Formula & Space group & Method & Result \\
\hline
monoclinic Hf$_{3}$TiS$_{2}$Se$_{4}$Te$_{2}$ & Cm & r2SCAN+D3(BJ) & mass per unit volume 6.638 g cm⁻³; average nearest-neighbor distance ⟨d$_{NN}$⟩ 2.585 Å; cell length a 12.78 Å; lattice parameter b 7.414 Å; c-axis lattice parameter 9.010 Å; lattice angle β of the conventional cell 134.4 degrees \\
monoclinic LiMgLa$_{2}$Au$_{4}$Zn$_{4}$ & C2/m & DFT (r2SCAN) & mass per unit volume 9.335 g cm⁻³; average nearest-neighbor distance ⟨d$_{NN}$⟩ 2.753 Å; cell length a 15.81 Å; lattice parameter b 4.499 Å; c-axis lattice parameter 7.804 Å; lattice angle β of the conventional cell 119.5 degrees \\
orthorhombic Sr$_{2}$InGaO$_{5}$ & Ima2 & DFT (PBEsol) & mass per unit volume 5.587 g cm⁻³; average nearest-neighbor distance ⟨d$_{NN}$⟩ 2.070 Å; cell length a 15.10 Å; lattice parameter b 6.029 Å; c-axis lattice parameter 5.742 Å; average bond length from Sr to its 9 closest atoms 2.776 Å \\
Hf3ScAs2 & P-4m2 & DFT (r2SCAN) & mass per unit volume 10.73 g cm⁻³; average nearest-neighbor distance ⟨d$_{NN}$⟩ 2.753 Å; average bond length from Sc to its 5 closest atoms 2.743 Å; average bond length from Hf to its 5 closest atoms 2.792 Å \\
Ru8SiGe3 & Pm & DFT (r2SCAN) & mass per unit volume 10.73 g cm⁻³; average nearest-neighbor distance ⟨d$_{NN}$⟩ 2.484 Å; cell length a 5.338 Å; lattice parameter b 4.079 Å; c-axis lattice parameter 7.492 Å; lattice angle β of the conventional cell 90.19 degrees \\
monoclinic AgAuSnTiTe$_{4}$ & C2 & DFT (r2SCAN) & mass per unit volume 6.151 g cm⁻³; average nearest-neighbor distance ⟨d$_{NN}$⟩ 2.702 Å; average bond length from Ag to its 4 closest atoms 2.818 Å; average bond length from Au to its 4 closest atoms 2.766 Å \\
tetragonal Pd$_{5}$ZnBi & P4/mmm & DFT (r2SCAN) & mass per unit volume 11.16 g cm⁻³; average nearest-neighbor distance ⟨d$_{NN}$⟩ 2.737 Å; average bond length from Zn to its 12 closest atoms 2.756 Å \\
orthorhombic Nb$_{2}$CoIr & Pmn2$_{1}$ & DFT (r2SCAN) & mass per unit volume 11.84 g cm⁻³; average nearest-neighbor distance ⟨d$_{NN}$⟩ 2.573 Å; cell length a 4.316 Å; lattice parameter b 5.341 Å; c-axis lattice parameter 5.316 Å; average bond length from Co to its 11 closest atoms 2.734 Å \\